formula, space group, functional, ΔE_f [eV/atom]
Cu4ZnAl, C2/m, DFT-r2SCAN, -0.14